DFT results

Crystal  Space group  Theory  Result
BiSb3  R3m  r²SCAN  volumetric mass density 7.24 g/cm³; energy above the convex hull of competing phases 8 meV per atom; energy of cohesion 2.48 eV/atom; DOS(EF) 0.058 per eV per atom
Nb2V4O9  P-3c1  r2SCAN+U  mean atomic volume 11.1 Å³ per atom